Computed values

Ga₄S₃Te₃ (C2/m) / r2SCAN+rVV10 / average distance from the Ga site to the atoms in its nearest-neighbour shell 2.594 angstrom